DFT-r2SCAN predicts that the lithium palladium platinum hydride Li2PdPtH2 in Pmmm has a density of 8.93 g cm⁻³, an E_hull (compound itself excluded from the hull) of 21 meV/atom, a cohesive energy of 3.39 eV per atom and an electronic density of states at the Fermi level N(EF) of 0.20 per eV per atom. DFT-r2SCAN gives ZnSiP2 in P-4m2 a density of 3.42 g cm⁻³, an E_hull (compound itself excluded from the hull) of 48 meV/atom and a cohesive energy of 3.58 eV per atom. Measurements on ZnSiP2 (I-42d) find a density of 3.39 g/cm³ (X-ray). DFT-PBEsol gives RhBe3 in P63/mmc a density of 5.84 g cm⁻³ and an electronic density of states at the Fermi level N(EF) of 0.28 per eV per atom. DFT-r2SCAN gives the cesium lead phosphide Cs2PbP2 in Ibam a density of 4.51 g cm⁻³, an E_hull (compound itself excluded from the hull) of 185 meV/atom and a cohesive energy of 2.54 eV per atom. DFT-r2SCAN predicts that Sr2AlSbO6 in Fm-3m has a density of 5.94 g cm⁻³, an E_hull (compound itself excluded from the hull) of -28 meV/atom and a cohesive energy of 5.46 eV per atom. r²SCAN+rVV10 gives WO2I2·H2O in Pmn21 a density of 5.46 g cm⁻³ and a cohesive energy of 4.27 eV per atom. DFT-r2SCAN gives the sodium lutetium fluoride NaLuF4 in I41/amd a density of 6.05 g cm⁻³, an E_hull (compound itself excluded from the hull) of 18 meV/atom and a cohesive energy of 5.42 eV per atom. DFT-r2SCAN predicts that Li2MgAu3 in P4/mmm has a density of 11.09 g cm⁻³, an E_hull (compound itself excluded from the hull) of 4 meV/atom, a cohesive energy of 3.08 eV per atom and an electronic density of states at the Fermi level N(EF) of 0.26 per eV per atom. DFT-r2SCAN gives the calcium cobalt germanide CaCo2Ge2 in I4/mmm a density of 6.32 g cm⁻³, an E_hull (compound itself excluded from the hull) of -54 meV/atom, a cohesive energy of 4.26 eV per atom and an electronic density of states at the Fermi level N(EF) of 0.33 per eV per atom. DFT-r2SCAN gives Na2Ta2O5F2 in P21 a density of 6.26 g cm⁻³, an E_hull (compound itself excluded from the hull) of 7 meV/atom and a cohesive energy of 6.16 eV per atom. When Na2Ta2O5F2 (β, C2/m) is measured, the density is 6.02 g/cm³ (direct density measurement). r²SCAN+rVV10 predicts that the sodium bismuth oxide NaBiO2 in C2/c has a density of 7.25 g cm⁻³, an E_hull (compound itself excluded from the hull) of -34 meV/atom and a cohesive energy of 3.87 eV per atom. DFT-PBE predicts that InTaSe2 in R-3m has a density of 7.56 g cm⁻³, an E_hull (compound itself excluded from the hull) of 78 meV/atom, a cohesive energy of 4.50 eV per atom and an electronic density of states at the Fermi level N(EF) of 0.45 per eV per atom. DFT-r2SCAN gives the lithium zirconium nitride Li2ZrN2 in P-3m1 a density of 4.37 g cm⁻³, an E_hull (compound itself excluded from the hull) of -114 meV/atom and a cohesive energy of 5.00 eV per atom. DFT-r2SCAN predicts that Be2PdS3 in P-4m2 has a density of 3.85 g cm⁻³, an E_hull (compound itself excluded from the hull) of 21 meV/atom and a cohesive energy of 4.38 eV per atom. DFT-r2SCAN gives LiPdH in P4/mmm a density of 6.34 g cm⁻³, an E_hull (compound itself excluded from the hull) of -6 meV/atom, a cohesive energy of 3.09 eV per atom and an electronic density of states at the Fermi level N(EF) of 0.17 per eV per atom. r²SCAN+rVV10 gives the zinc carbide ZnC2 in P-3m1 a density of 4.34 g cm⁻³, a cohesive energy of 5.64 eV per atom and an electronic density of states at the Fermi level N(EF) of 0.09 per eV per atom. r²SCAN+rVV10 predicts that the yttrium selenide Y2Se3 in Pnma has a density of 5.66 g cm⁻³, an E_hull (compound itself excluded from the hull) of -67 meV/atom and a cohesive energy of 5.55 eV per atom. Experimentally, Y2Se3 (Fddd) has a density of 5.13 g/cm³. r²SCAN+rVV10 predicts that the calcium vanadium oxide CaV2O6 in C2/m has a density of 3.27 g cm⁻³, an E_hull (compound itself excluded from the hull) of -7 meV/atom and a cohesive energy of 6.08 eV per atom. DFT-r2SCAN gives intermetallic Na2TmTl5 in P4/mmm a density of 9.34 g cm⁻³, an E_hull (compound itself excluded from the hull) of 44 meV/atom and an electronic density of states at the Fermi level N(EF) of 0.44 per eV per atom. vdW-DF3-opt2 predicts that monoclinic NbTe2 in C2/m has a density of 7.40 g cm⁻³, an E_hull (compound itself excluded from the hull) of -51 meV/atom and an electronic density of states at the Fermi level N(EF) of 0.40 per eV per atom. Experimentally, it has a density of 7.37 g/cm³ (monoclinic, distorted octahedral). DFT-r2SCAN predicts that SrSi(PO4)2 in C2/m has a density of 3.63 g cm⁻³, an E_hull (compound itself excluded from the hull) of -4 meV/atom and a cohesive energy of 5.81 eV per atom. r²SCAN+rVV10 gives the sodium cobalt scandium oxide Na2CoScO4 in P2/m a density of 4.30 g cm⁻³, an E_hull (compound itself excluded from the hull) of 71 meV/atom and a cohesive energy of 5.19 eV per atom. DFT-r2SCAN predicts that Sn2Sb12P7 in P-3 has a density of 5.69 g cm⁻³, an E_hull (compound itself excluded from the hull) of 175 meV/atom, a cohesive energy of 2.73 eV per atom and an electronic density of states at the Fermi level N(EF) of 0.37 per eV per atom. DFT-r2SCAN gives NaTl8 in P6/mmm a density of 10.28 g cm⁻³, an E_hull (compound itself excluded from the hull) of 21 meV/atom, a cohesive energy of 2.00 eV per atom and an electronic density of states at the Fermi level N(EF) of 0.48 per eV per atom.